Q: What does HISS give for the N self-interstitial (Nᵢ) in w-AlN (net spin 1 μB at charge +2 and 2 μB at charge +1) (remark: such values missed their lab check)?
A: The relaxation energy (charge +2, from the geometry of charge +1) is 1.24 eV, the Huang Rhys factor (charge +2, from the geometry of charge +1) is 33, the effective phonon energy (charge +2, along the +2/+1 configuration coordinate) is 33 meV, the relaxation energy (charge +1, from the geometry of charge +2) is 1.86 eV, the Huang Rhys factor (charge +1, from the geometry of charge +2) is 28 and the effective phonon energy (charge +1, along the +2/+1 configuration coordinate) is 64 meV.

Task: estimate the r2SCAN+rVV10 result for a short-circuited V(001)/KNbO₃(001)/V(001) capacitor with a tetragonal P4mm film (16 cation planes thick, ending in NbO2 below and KO above, bcc V strained to fit the film, abrupt single-domain model, polarized away from the top interface, reached by spontaneous reversal from the opposite polarity) (remark: not checked against measurements).
Answer: mean out-of-plane polar cation-anion offset in the bulk 0.14 Å

Task: estimate the r2SCAN+rVV10 result for one Ar atom in Y₂O₃ in the amorphous state (at one cell's bottleneck, in a ring of 5 Y and 5 O atoms, centred 1.91 Å from the nearest atom of the undisturbed glass, closest contact Ar to O 2.38 Å, at the transition state) (remark: a learned potential made the glass; bonds of the glass change).
Answer: Bader charge of Ar -0.06 e, largest displacement of an atom of the glass 0.55 Å and strain energy of the glass 1.17 eV

Task: estimate the ωB97M-V/SMD//B3LYP-D4 result for the aqueous cleavage of the Si-N bond of Si(NHSiH3)(OH)2-NHSiH3 (a cluster model of silicon nitride) by OH⁻ with N(CH3)4⁺ (3 further explicit waters, etchant at 1 mol/L, its parts already together, associative path) (remark: this method missed its lab check; ωB97M-V's Si-N barriers are far below those from measured etch rates).
Answer: Gibbs energy barrier at 25 °C (largest rise from the reactants or any minimum reached first) 58.5 kJ/mol and log10 of the Eyring rate per bond in s⁻¹ (25 °C, 1 mol/L of preassociated etchant) 2.6

Task: estimate the CCSD(T)//ωB97X-D3(BJ) result for the gas-phase dissociation PCl2(NEt2) → PCl2 + NEt2 (remark: not checked against measurements).
Answer: bond dissociation energy at 0 K 3.16 eV

Task: estimate the LC-ωPBE-D3(BJ)/SMD//B3LYP-D4 result for Si–O bond scission by water in the low-k SiOCH cluster model Si(CH₃)(OH)₂–OSiH₃ under aqueous conditions (2 further explicit waters, in pure water, associative path) (remark: this method missed its lab check).
Answer: Gibbs energy barrier at 25 °C (largest rise from the reactants or any minimum reached first) 115.9 kJ/mol and log10 of the Eyring rate per bond in s⁻¹ (25 °C, in pure water) -7.5

Task: estimate the r²SCAN result for Rh migration by the vacancy mechanism in NbC (Fm-3m) (on Nb's site, paired with a vacancy of Nb) (remark: not checked against measurements; activation energies built on it missed their lab check).
Answer: migration barrier (in all three dimensions) 4.30 eV and top of the highest hop in which the guest moves (above the lowest guest-vacancy pair) 2.22 eV

Q: What does r²SCAN give for a regular Hf atom (as a self-trapping site) near the interface of amorphous HfO2 on amorphous InGaZn4O7 (0.6 Å into the amorphous HfO2 from interface 1, at a site bonded to 5 O, Fermi level at the VBM of amorphous InGaZn4O7) (remark: one site in one model; not checked against measurements)?
A: The formation energy from the neutral site as built (charge 0) is 0.00 eV.

Q: What does r2SCAN+rVV10 give for a C atom (in C12H10Co2O6; bonded to 2 C and 2 Co) of reacted dicobalt hexacarbonyl tert-butylacetylene (rearranged) on bare Al(111) (coverage 0.91 per nm²) (remark: other products may be lower)?
A: The shortest bond length C-C is 1.32 Å, the longest bond length C-C is 1.50 Å, the bond length C-Co is 1.99 Å and the height above the adsorbate-free surface's top heavy atom is 4.9 Å.

Q: What does DD-RSH-CAM give for a Bi dopant on a Ga site (Bi_Ga) in zincblende GaP (F-43m)?
A: The distance from the Bi atom to its nearest neighbour, P (charge +2) is 2.56 Å, the displacement of the Bi atom from the lattice site (charge +2) is 0.07 Å, the distance from the Bi atom to its nearest neighbour, P (charge +1) is 2.60 Å, the displacement of the Bi atom from the lattice site (charge +1) is 0.01 Å, the distance from the Bi atom to its nearest neighbour, P (charge 0) is 2.63 Å and the displacement of the Bi atom from the lattice site (charge 0) is 0.35 Å.

Task: estimate the PBEsol on HSE06 geometries result for an Os dopant on a Si site (Os_Si) in β-Si₃N₄ (charge +1, spin 1/2, about Cs symmetry, nucleus: N with 2 Si at 1.73 to 1.75 Å and 1 Os at 1.88 Å, 1.88 Å from the atom with the most spin, mean of 2 alike).
Answer: isotropic ¹⁴N hyperfine coupling a 2.12 MHz, axial ¹⁴N hyperfine coupling b (A∥ = a + 2b) 8.10 MHz and net spin on the atom (in its Voronoi cell) 0.159 electrons

Q: What does PBEsol (partly with r2SCAN force constants) + T-matrix give for a Zr dopant on a B site (Zr_B) in cubic BN (F-43m) (charge +1) (remark: not checked against measurements; the defect's scattering is probably a little low; a charged defect's resonance can depend on the cell's size; from a small supercell, whose images affect the defect strongly)?
A: The lowest resonant phonon-scattering frequency (sharp or broad, from the scattering phase shifts) is 4.4 THz.

Q: What does PBEsol ΔSCF on r2SCAN+rVV10 geometries give for a Co atom (in C6H5CoO; bonded to 6 C, and to 2 Pd of the surface) of the adsorbed product of the step CoCp(CO)2 → Co(C5H5)(CO)* + CO* on uncovered (111) face of palladium (coverage 0.95 per nm²) (remark: its lab check passed, but had no case like this; may be in another magnetic state; its calibration, in a metal, may not carry over; the product may have lower forms; less sure for a transition metal in a compound)?
A: The core-level Co 2p3/2 binding energy (from the Fermi level, calibrated to one measured line) is 778.56 eV.

Q: What does HSE06 on r2SCAN geometries give for an H atom (neighbours In at 1.75 Å (which has 4 O), In at 1.93 Å (5 O); nearest O at 2.33 and 2.71 Å) at an O vacancy with one H 3.4 Å away (charge -1; as H on metal; the missing O was bonded to 3 In and 1 Ga; the metals nearest to the vacant site are In at 1.5 Å, In at 2.0 Å, Ga at 2.2 Å, In at 3.3 Å and Ga at 3.6 Å) in amorphous indium gallium oxide with an atomic In:Ga ratio of 1:1 (remark: such values missed their lab check, which had only other elements; a learned potential made the glass; metals trap two of the electrons, and in HSE06 such forms are almost never as stable as charge +1)?
A: The quadrupole coupling C_Q of ²H is 0.086 MHz and the field-gradient asymmetry η is 0.08.

Task: estimate the TASK on r2SCAN geometries result for heavily doped GaP (F-43m) with 1.56% substitution of P by Si ([Si] = 3.9×10²⁰ cm⁻³) (periodic array of neutral dopants, at the undoped r2SCAN lattice, no spin-orbit coupling) (remark: not checked against measurements).
Answer: Fermi level below the valence band edge 0.135 eV and Fermi level below the conduction band edge 2.397 eV

Task: estimate the optB88-vdW//rev-vdW-DF2 result for the reaction ZrCp2Cl2* + Al(CH3)2* → ZrCp2Cl* + Al(CH3)2Cl* on Al-terminated D023-ZrAl3(110) (remark: the same calculation in rev-vdW-DF2 missed its lab check; only an estimate, as no saddle converged).
Answer: activation barrier from the separately adsorbed reactants 0.48 eV